Calculated properties

crystal  system  theory  remark  core-level N 1s binding-energy shift (relative to N bonded to C and Mo in gaseous Mo(NtBu)2(NMe2)2) [eV]
hydroxylated monoclinic HfO2(-111), with 2.3 terminal OH and 2.3 bridging OH per nm²  N atom (bonded to C and Mo; one of 2 alike) of intact adsorbed Mo(NtBu)2(NMe2)2, coverage 0.57 per nm²  HSE06 ΔSCF on r²SCAN+rVV10 geometries  not checked against measurements  0.00